* CaMn3O6 in P21/c: r2SCAN+U mean electron mass 27.00 m_e